Computed values

HSE06 run on NbTe2Cl5 in P-1, No. 2 finished: calculated band-gap energy = 0.28 eV
HSE06 run on Fr2BeOs(CN)6 in Fm-3m, No. 225 finished: calculated band-gap energy = 5.15 eV
HSE06 run on CsLi2LaAs2 in P-3m1 finished: calculated band-gap energy = 1.44 eV
HSE06 run on K3AuGe4 in Pmmn, No. 59 finished: calculated band-gap energy = 1.17 eV
r2SCANh run on calcite lutetium borate finished: calculated band-gap energy = 6.73 eV
r2SCAN run on Li4OsO5 in P-1, No. 2 finished: calculated band-gap energy = 0.25 eV
HSE06 run on CsAu2F7 in C2/c finished: calculated band-gap energy = 4.02 eV
HSE06 run on Li4SrBi2 in R-3m finished: calculated band-gap energy = 0.99 eV
HSE06 run on Bi3AsO6 in R-3m, No. 166 finished: calculated band-gap energy = 3.23 eV
HSE06 run on Ca3Lu2Hf3O12 in P1 finished: calculated band-gap energy = 6.09 eV
HSE06 run on Tl3CdF5 in P4/nmm, No. 129 finished: calculated band-gap energy = 3.61 eV
HSE06 run on tungsten diiodide dioxide (WO2I2) in Imm2, No. 44 finished: calculated band-gap energy = 0.57 eV